DFT results

* Ag6SnBi (space group P4/mmm): r2SCAN electronic density of states near the Fermi level (within about 0.4 eV) 0.274 states/eV per atom
* Zr2AgAl (space group P4/mmm), V_Al^× center, simulation box of 32 atoms: HSE06 electronic density of states near the Fermi level (within about 0.4 eV) 0.666 states/eV per atom
* CoNiAgCu (space group Pmm2), Pd_Ag center, 1-in-8 replacement: PBEsol electronic density of states near the Fermi level (within about 0.4 eV) 1.109 states/eV per atom, electron spin polarization in an energy window around EF -64.69 %, total magnetic moment per cell 17.06 μ_B, maximum local spin moment 1.750 μ_B
* GeSi9C2 (space group Pmm2), P substituting for Si (site 2 of 9), 1 in 36: GFN1-xTB (tight binding) electronic density of states near the Fermi level (within about 0.4 eV) 0.153 states/eV per atom
* MgYRh (space group Pnma), Al substituting for Mg, 1 in 8: r2SCAN electronic density of states near the Fermi level (within about 0.4 eV) 0.501 states/eV per atom
* PdPtPTe3 (space group C2/m): optB88-vdW electronic density of states near the Fermi level (within about 0.4 eV) 0.410 states/eV per atom
* Sc4AuSeS2 (space group P2/m): r2SCAN+SOC electronic density of states near the Fermi level (within about 0.4 eV) 0.534 states/eV per atom
* Zr3NbCo8 (space group R3m), Ta_Zr center (next to 12 Co, 1 Nb and 3 Zr), 16.7% Ta-doped: r2SCAN electronic density of states near the Fermi level (within about 0.4 eV) 1.252 states/eV per atom
* Ba2Au7Sn (space group P-4m2), Zn_Sn center, 1-in-4 replacement: BEEF-vdW electronic density of states near the Fermi level (within about 0.4 eV) 0.355 states/eV per atom
* InB2P2As (space group P3m1), Se_As center, 1-in-4 replacement: r2SCAN+SOC electronic density of states near the Fermi level (within about 0.4 eV) 0.179 states/eV per atom
* Fe6Pt2PdNi (space group P4mm), Ru_Fe center (site 1 of 6), 8.33% Ru-doped: r2SCAN electronic density of states near the Fermi level (within about 0.4 eV) 0.721 states/eV per atom, electron spin polarization in an energy window around EF -51.83 %, total magnetic moment per cell 39.02 μ_B, maximum local spin moment 3.306 μ_B
* 9R-barium ruthenium trioxide: HSE12s electronic density of states near the Fermi level (within about 0.4 eV) 0.354 states/eV per atom
* L12 AuCu3 (space group Pm-3m): r2SCAN+SOC electronic density of states near the Fermi level (within about 0.4 eV) 0.281 states/eV per atom
* Ti4CN3 (space group Cmmm): rSCAN electronic density of states near the Fermi level (within about 0.4 eV) 0.352 states/eV per atom
* GeSiC (space group I4_1md), (110)-oriented surface, 5.9 Å slab: r2SCAN+SOC electronic density of states near the Fermi level (within about 0.4 eV) 0.324 states/eV per atom
* V4ZnAlC2 (space group Amm2): PBEsol electronic density of states near the Fermi level (within about 0.4 eV) 0.572 states/eV per atom